SiSeS (P2/m) was studied in r²SCAN+SOC, where its calculated electronic band gap equals 0.86 eV.